With r²SCAN on r²SCAN+rVV10 geometries, we obtain for a surface Mo atom (bonded to 10 Mo, and to Cl of the adsorbate; 1.2 Å below the adsorbate-free surface's top heavy atom) beside reacted BCl3 (split into BCl2 (on Mo and O) and Cl (on Mo)) on p(2×1)-O/Mo(110) (0.5 ML, threefold hollow) (adsorbed at a surface density of 0.89 × 10¹⁴ per cm²) (remark: other products may be lower) an atoms-in-molecules (AIM) charge on Mo in the ground state of 0.15 e and a Bader charge on core-ionised Mo, counting the hole's positive charge of -0.28 e.